Crystal & Space group & System & Functional & Remark & Result \\
\hline
LiBa2NS & P4/mmm, #123 & - & r2SCAN & - & reflectance R at λ = 589 nm 18.28 %; refractive index at 589 nm 2.443; absorption index k at 589 nm 0.323; refractive index at 193 nm 2.181; absorption index k at 193 nm 1.406 \\
TlSb2O4Br & P4/mmm, #123 & - & TASK & - & reflectance R at λ = 589 nm 17.99 %; refractive index at 589 nm 2.473; absorption index k at 589 nm 0.000; refractive index at 193 nm 3.032; absorption index k at 193 nm 1.419 \\
BaSn2S3 & I4/mmm, #139 & - & HSE06 & - & reflectance R at λ = 589 nm 41.87 %; refractive index at 589 nm 4.446; absorption index k at 589 nm 0.966; refractive index at 193 nm 1.605; absorption index k at 193 nm 1.206 \\
B2 RhAl & Pm-3m & - & PBEsol & - & reflectance R at λ = 589 nm 45.77 %; refractive index at 589 nm 2.885; absorption index k at 589 nm 2.487; absorption index k at 193 nm 1.801 \\
CaNbO3 & R-3c, #167 & - & PBEsol & doubtful: two programs disagree under PBEsol & reflectance R at λ = 589 nm 3.189 %; refractive index at 589 nm 0.933; absorption index k at 589 nm 0.344 \\
Be4TeO3 & Amm2, #38 & - & TM & - & reflectance R at λ = 589 nm 17.39 %; refractive index at 589 nm 2.412; absorption index k at 589 nm 0.191; refractive index at 193 nm 2.033; absorption index k at 193 nm 1.519 \\
AgRhSe2 & R-3m & - & LDA & - & reflectance R at λ = 589 nm 53.84 %; refractive index at 589 nm 3.318; absorption index k at 589 nm 3.179; refractive index at 193 nm 1.558; absorption index k at 193 nm 1.571 \\
lithium peroxide (LiO) & P4_2/mnm, #136 & - & r2SCAN & - & reflectance R at λ = 589 nm 5.608 %; refractive index at 589 nm 1.621; absorption index k at 589 nm 0.000; refractive index at 193 nm 1.878; absorption index k at 193 nm 0.008 \\
CuRhSe2 & R-3m, #166 & - & r2SCAN & - & reflectance R at λ = 589 nm 67.12 %; refractive index at 589 nm 2.513; absorption index k at 589 nm 4.270; refractive index at 193 nm 1.471; absorption index k at 193 nm 1.750 \\
KNaLi2Se2 & P4mm, #99 & - & HSE06+BSE & - & reflectance R at λ = 589 nm 17.68 %; refractive index at 589 nm 2.451 \\
Ba2AuTlO4 & P4/mmm & on the lattice of Ba2AuInO4 & r2SCAN & - & reflectance R at λ = 589 nm 16.25 %; refractive index at 589 nm 2.350; absorption index k at 589 nm 0.035; refractive index at 193 nm 1.818; absorption index k at 193 nm 0.994 \\
RbIO3 & Pmn21 & - & G0W0+BSE & - & reflectance R at λ = 589 nm 11.96 %; refractive index at 589 nm 2.058 \\
LaAgF4 & P4/mmm, #123 & - & HSE06+BSE & - & reflectance R at λ = 589 nm 5.319 %; refractive index at 589 nm 1.599 \\
B5N3As2 & Imm2, #44 & - & rSCAN & - & reflectance R at λ = 589 nm 22.07 %; absorption index k at 589 nm 0.042; refractive index at 193 nm 3.404; absorption index k at 193 nm 1.555 \\
CaMg2NBi & P4/mmm, #123 & same cell size and shape as CaMg2NSb & LDA & - & reflectance R at λ = 589 nm 41.39 %; refractive index at 589 nm 4.189; absorption index k at 589 nm 1.291; refractive index at 193 nm 1.312; absorption index k at 193 nm 2.136 \\